Ni2Si3P3 (space group No. 148) by r2SCAN meta-GGA → E_f -0.26 eV atom⁻¹
ThCu2Ba2S5 (space group No. 12) by r2SCAN meta-GGA → E_f -1.81 eV atom⁻¹
Bi2O3 (space group P-1) by r2SCAN meta-GGA → E_f -1.25 eV atom⁻¹ [experiment: Bi2O3 (monoclinic, P21/c): formation enthalpy = -574 kJ/mol, or -1.19 eV/atom (298 K)]
HfLu3Cs3O8 (space group No. 176) by r2SCAN meta-GGA → E_f -3.10 eV atom⁻¹
Ti5BSb3 (space group P63/mcm) by r2SCAN meta-GGA → E_f -0.67 eV atom⁻¹
InRh2H2 (space group No. 139) by r2SCAN+rVV10 → E_f -0.23 eV atom⁻¹
Os3As2S4 (space group P21/c) by r2SCAN meta-GGA → E_f -0.38 eV atom⁻¹
iridium disulfide (space group No. 62) by r2SCAN meta-GGA → E_f -0.53 eV atom⁻¹ [experiment: formation enthalpy = -144.8 kJ/mol (298 K)]
AlZn4LiSi6S6 (space group No. 36) by r2SCAN+rVV10 → E_f -0.71 eV atom⁻¹
Ti2Si (space group No. 180) by r2SCAN meta-GGA → E_f -0.69 eV atom⁻¹
Sc4LiNa2RbO8 (space group No. 194) by HSE06 hybrid DFT → E_f -2.94 eV atom⁻¹
lithium ditellurite (space group No. 60) by r2SCAN meta-GGA → E_f -1.53 eV atom⁻¹
Ag8Mn7TeF48 (space group P1) by r2SCAN+U → E_f -2.07 eV atom⁻¹
Hf2ScCdN2 (space group No. 194) by DFT-LDA → E_f -1.53 eV atom⁻¹
V11S21 (space group No. 148) by r2SCAN meta-GGA → E_f -1.05 eV atom⁻¹
gallium vanadate (space group No. 63) by r2SCAN meta-GGA → E_f -2.33 eV atom⁻¹
2H-cuprous aluminate (space group No. 194) by r2SCAN meta-GGA → E_f -2.29 eV atom⁻¹
Hf9Ge5 (space group I4/mcm), no spin by r2SCAN meta-GGA → E_f -0.69 eV atom⁻¹
Zr3PS4 (space group No. 166) by r2SCAN meta-GGA → E_f -1.61 eV atom⁻¹
Mg8Cu2S9 (space group No. 162) by r2SCAN+rVV10 → E_f -1.41 eV atom⁻¹
Hf5NaS8 (space group No. 10) by r2SCAN meta-GGA → E_f -1.70 eV atom⁻¹
CuNi7Ge2Si2 (space group No. 189) by r2SCAN meta-GGA → E_f -0.36 eV atom⁻¹
ZnInBr3 (space group Pnma) by r2SCAN+rVV10 → E_f -0.87 eV atom⁻¹
Fe8NiBa7As16O44 (space group No. 6) by r2SCAN+U → E_f -1.89 eV atom⁻¹